Calculated properties

crystal, symmetry, method, mean distance from La to its 8 nearest neighbours [Å], mean distance from Y to its 8 nearest neighbours [Å]
LaY₃Se₈, Cm, DFT-PBEsol, 3.160, 3.080